DFT results

crystal; space group; functional; calculated electronic band gap [eV]
GeBi2S2Te2; Cm; DFT (PBEsol); 0.21
Mg3CTe; Pm-3m; DFT (PBE); 0.82